DFT results

- YRhB4 (Cmmm, No. 65): r²SCAN calculated band gap 0.00 eV
- Hf3Pb (Pm-3m, No. 221): r²SCAN shear modulus of elasticity 51 GPa, Young's modulus 132 GPa
- YSc3O5 (Cmcm, No. 63): PBE net magnetization 0.00 μ_B/atom
- MgNi2(BO3)2 (Pnnm, No. 58): r2SCAN+U average volume per atom 9.1 Å³ per atom
- Mn2F5 (Cmcm): r2SCAN+U heat of formation -2.85 eV atom⁻¹
- CeNi2Cu2Al (Cmmm, No. 65): r²SCAN (remark: the magnetic order is undecided) net magnetization 0.00 μ_B/atom
- LiPdH (P4/mmm): PBE calculated band gap 0.00 eV
- NbTe2I2 (P-1, No. 2): HSE06 calculated direct band gap 1.19 eV
- barium manganese arsenide (BaMn2As2) (P-3m1, No. 164): r2SCAN+rVV10 average volume per atom 24.7 Å³ per atom
- PtSeI (P-1, No. 2): HSE06 calculated band gap 0.18 eV
- K4CuO4 (P-421c): r²SCAN (remark: the magnetic order is undecided) net magnetization 0.33 μ_B/atom
- NaLi3Pt2Bi2 (Amm2): r²SCAN average volume per atom 18.1 Å³ per atom
- As4TeSe5 (P-1): HSE06 calculated band gap 1.85 eV [expt.: As2Se2.5Te0.5 (alloy, amorphous): optical gap 1.13 eV (298 K, photon energy where absorption coefficient is about 8 cm-1, optical transmission)]
- europium(II) bromide (EuBr2) (Fm-3m, No. 225): r2SCAN+rVV10 calculated direct band gap 1.27 eV
- Zn2ThSiN4 (I-42m): HSE06 average volume per atom 11.9 Å³ per atom
- Ti3SnV2S4 (P-6m2, No. 187), spin polarization neglected: PBE shear modulus of elasticity 76 GPa, Young's modulus 192 GPa